Co-åkermanite (Ca2CoSi2O7) by r²SCAN+U → principal component of the electric field gradient at the calcium site -2.85 ×10²¹ V/m², asymmetry parameter of the electric field gradient at Ca 0.50, Ca quadrupolar coupling magnitude 2.81 MHz, position of the highest-frequency peak in the calcium NQR spectrum 0.588 MHz, principal component of the electric field gradient at the cobalt site 1.04 ×10²¹ V/m², asymmetry parameter of the electric field gradient at Co 0.00
rhombohedral Ba3W2O9 (barium tungsten oxide) in R-3m by DFT (r2SCAN) → principal component of the electric field gradient at the tungsten site 12.7 ×10²¹ V/m², asymmetry parameter of the electric field gradient at W 0.00
rhombohedral NaPbSI in R3m by r²SCAN+rVV10 → principal component of the electric field gradient at the sulfur site -2.63 ×10²¹ V/m², asymmetry parameter of the electric field gradient at S 0.00, S quadrupolar coupling magnitude 4.41 MHz, position of the highest-frequency peak in the sulfur NQR spectrum 2.20 MHz, principal component of the electric field gradient at the iodine site 15.8 ×10²¹ V/m², asymmetry parameter of the electric field gradient at I 0.00
rhombohedral intermetallic La3Cu2In7 in R-3m by DFT (r2SCAN) → principal component of the electric field gradient at the copper site -0.20 ×10²¹ V/m², asymmetry parameter of the electric field gradient at Cu 0.00, Cu quadrupolar coupling magnitude 1.06 MHz, position of the highest-frequency peak in the copper NQR spectrum 0.528 MHz
monoclinic Mn3In2Br8 (manganese indium bromide) in C2/m by r²SCAN+U+rVV10 → principal component of the electric field gradient at the indium site -3.49 ×10²¹ V/m², asymmetry parameter of the electric field gradient at In 0.10, In quadrupolar coupling magnitude 65.1 MHz, position of the highest-frequency peak in the indium NQR spectrum 10.8 MHz
K2CuH2F8 in P21/c by DFT (r2SCAN) → principal component of the electric field gradient at the potassium site 0.66 ×10²¹ V/m², asymmetry parameter of the electric field gradient at K 0.55, K quadrupolar coupling magnitude 0.962 MHz, position of the highest-frequency peak in the potassium NQR spectrum 0.505 MHz, principal component of the electric field gradient at the copper site -9.56 ×10²¹ V/m², asymmetry parameter of the electric field gradient at Cu 0.07
trigonal RbPaNb2O8 (rubidium protactinium niobium oxide) in P-3m1 by DFT (r2SCAN) → principal component of the electric field gradient at the rubidium site -3.36 ×10²¹ V/m², asymmetry parameter of the electric field gradient at Rb 0.00, Rb quadrupolar coupling magnitude 10.8 MHz, position of the highest-frequency peak in the rubidium NQR spectrum 5.42 MHz, principal component of the electric field gradient at the protactinium site -23.9 ×10²¹ V/m², asymmetry parameter of the electric field gradient at Pa 0.00
orthorhombic Sr3Pd2Cu2Ge4 (strontium palladium copper germanide) in Immm by DFT (r2SCAN) → principal component of the electric field gradient at the palladium site 5.11 ×10²¹ V/m², asymmetry parameter of the electric field gradient at Pd 0.01, Pd quadrupolar coupling magnitude 81.5 MHz, position of the highest-frequency peak in the palladium NQR spectrum 24.4 MHz, principal component of the electric field gradient at the copper site 5.77 ×10²¹ V/m², asymmetry parameter of the electric field gradient at Cu 0.57
orthorhombic intermetallic FeNi3 in Imm2 by DFT (r2SCAN) → principal component of the electric field gradient at the iron site -2.60 ×10²¹ V/m², asymmetry parameter of the electric field gradient at Fe 0.18
monoclinic Sr2LaMoO6 (strontium lanthanum molybdenum oxide) in C2/m by r²SCAN+U → principal component of the electric field gradient at the strontium site -3.68 ×10²¹ V/m², asymmetry parameter of the electric field gradient at Sr 0.50, Sr quadrupolar coupling magnitude 27.1 MHz, position of the highest-frequency peak in the strontium NQR spectrum 4.43 MHz, principal component of the electric field gradient at the lanthanum site -11.9 ×10²¹ V/m², asymmetry parameter of the electric field gradient at La 0.69
monoclinic Na3Cr(CO3)(PO4) in P21/m by r²SCAN+U → principal component of the electric field gradient at the chromium site -3.77 ×10²¹ V/m², asymmetry parameter of the electric field gradient at Cr 0.22, Cr quadrupolar coupling magnitude 13.7 MHz, position of the highest-frequency peak in the chromium NQR spectrum 6.89 MHz, principal component of the electric field gradient at the carbon site 3.02 ×10²¹ V/m², asymmetry parameter of the electric field gradient at C 0.17
orthorhombic Ca2AgGe2Si in Fmmm by DFT (r2SCAN) → principal component of the electric field gradient at the silicon site 2.02 ×10²¹ V/m², asymmetry parameter of the electric field gradient at Si 0.08